DFT results

With r2SCAN, we obtain for Ag12 Al5 Ga1 (space group P-62m) a mean atomic volume of 16.5 Å^3/atom.